{"compound": "GeSiO4", "space_group": "P63", "method": "HSE06@PBE", "theoretical band gap Eg [eV]": 6.12}